- 4H-SiC channel with an a-Ta0.8Hf0.2O2.4 dielectric: dielectric-dependent PBE0 (remark: a learned potential made the glass) computed insulator gap 5.756 eV
- Al_Si substitutional impurity at the CoSi2(001)∥Si(001) interface, sevenfold-coordinated variant, 1.69·10¹⁴ at./cm²: DFT-HSE06 (remark: another sort of site lies lower; the contact is strongly strained; an idealized interface; the same calculation in r2SCAN failed its lab check) segregation energy (from the interior of Si) -1.34 eV, segregation energy (from the interior of CoSi2) -0.23 eV, partition energy (inside CoSi2 less inside Si) -1.11 eV
- Sc3RuC4/AlP(110) interface: r2SCAN with HSE06 band edges (remark: this method failed its lab check) electron barrier 0.51 eV, hole barrier 1.75 eV
- 1L SnSe2 supported on Cr(110): r2SCAN+rVV10 with HSE06 band edges (remark: the sheet didn't stay whole; this method failed a lab check: a barrier's change between two contacts, against spectra) electron barrier 0.526 eV, hole barrier 0.909 eV
- Ti5Si3/AlAs(110) interface: r2SCAN with HSE06 band edges (remark: this method failed a lab check: a barrier's change between two contacts on one III–V crystal; this method failed a lab check: a barrier's change between two nitrides or other such compounds on Si or Ge) electron barrier 0.73 eV, hole barrier 1.27 eV
- Pm-3m Ni3Ge(100) on P-1 HfZrO4(001) [baddeleyite (001)]: r2SCAN+rVV10 (remark: this method failed a lab check: work of separation) work of separation 2.18 J/m²
- PrOBr(001)/BiS2(10-1): r2SCAN+rVV10 work of separation 0.42 J/m², shortest distance across 3.12 Å, interface dipole 0.18 eV
- monolayer GaTe on Ti(10-10): r2SCAN+rVV10 with HSE06 band edges (remark: the sheet didn't stay whole; this method failed a lab check: a barrier's change between two contacts, against spectra) electron barrier 1.272 eV, hole barrier 0.85 eV